Calculated properties

We ran DFT (PBEsol) on La3RhIn3Sn2(10-10) [P-62m] (thickness t = 19.9 Å) and found that its computed bandgap energy is 0.00 eV.
When Cu5Al4(110) [I4/mmm] (thickness t = 16.7 Å) is calculated with r2SCAN meta-GGA, the computed bandgap energy is 0.00 eV.
We ran HISS on InAl2NP2(100) [I-4m2] (thickness t = 7.5 Å) and found that its computed bandgap energy is 1.73 eV.
We ran AM05 on La2Sc2BiSb [I4mm] and found that its computed bandgap energy is 0.00 eV.